Calculated properties

Q: What does DFT-r2SCAN give for an ordered alloy with Sb on 1 of 16 Si sites in Si in Fd-3m (neutral Si15Sb cell of symmetry F-43m, in shear on (111) along [11-2], other stresses relaxed)?
A: The length of the most stretched Si–Si bond at 38.5% shear strain is 2.465 angstrom, the length of the most stretched Si–Si bond at 42% shear strain is 2.478 angstrom, the length of the most stretched Si–Si bond at 44.2% shear strain is 2.482 angstrom, the length of the most stretched Si–Si bond at 45.5% shear strain is 2.483 angstrom, the length of the most stretched Si–Si bond at 47.2% shear strain is 2.484 angstrom and the length of the most stretched Si–Si bond at 49% shear strain is 2.485 angstrom.